According to r2SCAN meta-GGA, a (20-1) slab of lanthanum oxide (La2O3) (space group C2/m) has an ionization energy of 5.13 eV.
According to r2SCAN meta-GGA, a (10-11) slab of titanium disulfide (TiS2) (space group P-3m1) has an ionization energy of 6.88 eV.
According to r2SCAN+rVV10, a (01-11) slab of strontium magnesium nitride SrMg2N2 (space group P-3m1) has an ionization energy of 3.07 eV.
According to r2SCAN+rVV10, the (111) surface of Cs8PdI6 (space group I4/mmm) has an ionization energy of 2.72 eV.
At the r2SCAN meta-GGA level, a (11-20) slab of titanium vanadium oxide TiVO3 (space group R3c) shows an ionization energy of 4.27 eV.
At the r2SCAN meta-GGA level, a (100) slab of lithium tungstate (Li2WO4) (space group Fd-3m) shows an ionization energy of 7.83 eV.
According to r2SCAN meta-GGA, a (110) slab of potassium dihydrogen phosphate (KH2PO4) (space group Fdd2) has an ionization energy of 6.76 eV.
At the r2SCAN+rVV10 level, a (001) slab of silver copper vanadium telluride AgCu2VTe4 (space group P-42m) shows an ionization energy of 4.33 eV.
At the r2SCAN meta-GGA level, the (001) surface of CsIn9As8Te2 (space group I-4m2) shows an ionization energy of 1.83 eV.
According to r2SCAN meta-GGA, the (01-12) surface of Ba7V4O17 (space group R-3m) has an ionization energy of 6.38 eV.
According to r2SCAN+rVV10, a (10-14) slab of potassium praseodymium selenide KPrSe2 (space group R-3m) (remark: 4f levels left out) has an ionization energy of 4.91 eV.
According to r2SCAN+rVV10, the (010) surface of UO2(SO4) (space group P21/c) has an ionization energy of 7.79 eV.
At the r2SCAN+rVV10 level, a Cs2Li4SrGe24P24(100) slab (space group P4/m) shows an ionization energy of 3.73 eV.
According to r2SCAN meta-GGA, a (010) slab of europium(II) metaborate (EuB2O4) (space group Pccn) has an ionization energy of 1.64 eV.
According to r2SCAN meta-GGA, a HgSb2O6(0001) slab (space group P-31m) has an ionization energy of 7.49 eV.
According to r2SCAN+rVV10, a (001) slab of cesium cadmium telluride Cs2Cd3Te4 (space group Ibam) has an ionization energy of 3.09 eV.
According to r2SCAN+rVV10, a NaLiSb2Se4(110) slab (space group Imma) has an ionization energy of 4.67 eV.
According to r2SCAN+rVV10, a (110) slab of germanium disulfide (GeS2) (space group Ibam) has an ionization energy of 6.66 eV.
According to r2SCAN+rVV10, the (10-10) surface of Ca3Th3F16 (space group P321) has an ionization energy of 3.21 eV.
According to r2SCAN meta-GGA, an Au2SiS3(101) slab (space group P-1) has an ionization energy of 6.18 eV.
At the r2SCAN+rVV10 level, the (110) surface of CsCdAlTe3 (space group C2221) shows an ionization energy of 5.20 eV.
At the r2SCAN+rVV10 level, a (0001) slab of lithium aluminum carbide LiAlC (space group R-3m) shows an ionization energy of 2.45 eV.
At the r2SCAN meta-GGA level, the (31-1) surface of In4Ga2O9 (space group C2/c) shows an ionization energy of 6.15 eV.
At the r2SCAN meta-GGA level, a CaZrTeO6(0001) slab (space group P312) shows an ionization energy of 6.04 eV.